DFT results

compound  space group  theory  absorption cross section per particle volume (C<sub>abs</sub>/V) for a small sphere immersed in water, 400 to 700 nm [μm²/μm³]  absorption cross section per particle volume (C<sub>abs</sub>/V) for a small sphere immersed in water, 700 to 1350 nm [μm²/μm³]
tetragonal AgSn<sub>2</sub>Bi  P4/mmm, no. 123  r2SCAN+rVV10  8.1  1.8